DFT results

compound & space group & method & modulus of elasticity in shear [GPa] & tensile modulus [GPa] \\
\hline
YAgAl2 & Cmcm & r2SCAN meta-GGA & 55 & 137 \\
TaVC & P2/m & r2SCAN+rVV10 & 142 & 359 \\
orthorhombic intermetallic TiNb$_5$ & Cmmm, No. 65 & r2SCAN meta-GGA & 30 & 86 \\
monoclinic Ca$_3$LiO$_{12}$TaZr$_3$ & P2$_1$, No. 4 & r2SCAN meta-GGA & 86 & 218 \\
cubic intermetallic Pd$_7$Cu & Fm$\bar{3}$m, No. 225 & r2SCAN meta-GGA & 58 & 157 \\
tetragonal intermetallic TiCoPt$_2$ & P4/mmm, No. 123 & r2SCAN meta-GGA & 126 & 319 \\
Mn4Fe3Al & Immm & r2SCAN meta-GGA & 70 & 173 \\
orthorhombic O$_{10}$Sn$_2$Zn$_4$ & Imm2, No. 44 & r2SCAN meta-GGA & 19 & 52 \\
tetragonal Ca$_2$BiF (calcium bismuth fluoride) & P4/nmm, No. 129 & r2SCAN+rVV10 & 30 & 74 \\
Sm2Dy3Ge4 & P21/c & r2SCAN meta-GGA & 37 & 97 \\
tetragonal intermetallic MgPt$_8$ & I4/mmm, No. 139 & r2SCAN meta-GGA & 88 & 236 \\
monoclinic RbAlP (rubidium aluminum phosphide) & C2/m, No. 12 & r2SCAN+rVV10 & 24 & 58 \\
monoclinic W$_{17}$O$_{47}$ (tungsten oxide) & P2/m, No. 10 & r2SCAN meta-GGA & 92 & 236 \\
monoclinic intermetallic Ba$_2$Tl$_3$Sn & Cm, No. 8 & r2SCAN meta-GGA & 13 & 34 \\
orthorhombic intermetallic Cs$_3$Au$_7$ & Cmmm, No. 65 & r2SCAN meta-GGA & 16 & 44 \\
Ac4GeSe3 & I4/mmm & r2SCAN meta-GGA & 35 & 88 \\
orthorhombic intermetallic Ba$_4$Zn$_3$Ga & Pmm2, No. 25 & r2SCAN meta-GGA & 11 & 28 \\
monoclinic ordered MgGeAs$_{0.5}$P$_{1.5}$ & C2, No. 5 & r2SCAN+rVV10 & 33 & 85 \\
CsDyO2 & P63/mmc & r2SCAN meta-GGA & 45 & 115 \\
tetragonal intermetallic PdCu$_5$Al$_2$ & P$\bar{4}$m2, No. 115 & r2SCAN meta-GGA & 48 & 131 \\
tetragonal ZrSn$_2$O$_6$ (zirconium tin oxide) & P4$_2$/mnm, No. 136 & r2SCAN meta-GGA & 97 & 252 \\
monoclinic LaY$_3$S$_6$ (lanthanum yttrium sulfide) & P2$_1$/m, No. 11 & r2SCAN+rVV10 & 36 & 94 \\
NdMg3 & Fm-3m & r2SCAN+rVV10 & 31 & 74 \\
triclinic Li$_2$Mn$_3$O$_7$ (lithium manganese oxide) & P$\bar{1}$, No. 2 & r2SCAN meta-GGA & 54 & 138 \\
hexagonal intermetallic YPt$_4$Ga$_6$ & P$\bar{6}$m2, No. 187 & r2SCAN meta-GGA & 36 & 100 \\
tetragonal intermetallic Pd$_5$InAl$_2$ & I4/mmm, No. 139 & r2SCAN meta-GGA & 50 & 135 \\
tetragonal AsBiO$_4$ & I4$_1$/a, No. 88 & r2SCAN meta-GGA & 43 & 117 \\
tetragonal As$_2$Mn$_3$O$_8$ & I$\bar{4}$, No. 82 & r2SCAN+U & 39 & 104 \\
trigonal Ga$_5$GeLa$_3$O$_{14}$ & P321, No. 150 & r2SCAN meta-GGA & 51 & 136 \\
rhombohedral intermetallic Co$_3$Pd$_4$ & R$\bar{3}$m, No. 166 & GGA-PBEsol & 79 & 212 \\
tetragonal intermetallic LiSc$_4$Ni$_3$ & I4/mmm, No. 139 & r2SCAN meta-GGA & 40 & 104 \\
chalcopyrite GeSb$_2$Zn & - & GGA-PBEsol & 28 & 72 \\